Calculated properties

Formula  Symmetry  Functional  Mean interband ε″ (800–2500 nm)
Zr3PtGa3  C2/m  r2SCAN  38
ZrTi$_{2}$AgC  P4/mmm, #123  r2SCAN  21
YSc3Al4  Pmma  r2SCAN  31
Sc$_{2}$Pt$_{3}$  Fdd2, #43  r2SCAN  36
Mg$_{4}$Au$_{5}$In  P4/mmm, #123  r2SCAN  47
ScVC$_{2}$  P6$_{3}$/mmc, #194  r2SCAN  23
MgRhB  P6222  r2SCAN  24
Zr$_{5}$NiPb$_{3}$  P6$_{3}$/mcm, #193  r2SCAN  29
La$_{3}$RhIn$_{3}$Ge$_{2}$  P$\bar{6}$2m, #189  r2SCAN  20
Bi$_{3}$OTe$_{3}$  P6$_{3}$/m, #176  r2SCAN+rVV10  4.2
NaCl-type scandium monosulfide  -  r2SCAN  1.6
UIr$_{2}$Si$_{2}$  I4/mmm, #139  r2SCAN  27
Ti$_{3}$Rh$_{3}$Ge$_{2}$Si  P$\bar{6}$2m, #189  r2SCAN  30
Pd$_{4}$CuSn  C2/m, #12  r2SCAN  30
Zr3SiC2  P63/mmc  r2SCAN  20
Sc$_{5}$Ru$_{4}$Sn  P4/mmm, #123  r2SCAN  29
BaRhSn$_{2}$  Cmcm, #63  r2SCAN  23
La$_{3}$Ni$_{8}$In  R3m, #160  r2SCAN  44
BaNi6Ga4  P-6m2  r2SCAN  44
Sr$_{2}$IrP  P2$_{1}$/m, #11  r2SCAN+rVV10  14
Ba3InAlGe2  Imm2  r2SCAN  9.9
YSc$_{3}$  P6$_{3}$/mmc, #194  r2SCAN  26
FeCoB  Fmmm, #69  r2SCAN  42
BaPtAuAs$_{2}$  P4/nmm, #129  r2SCAN  27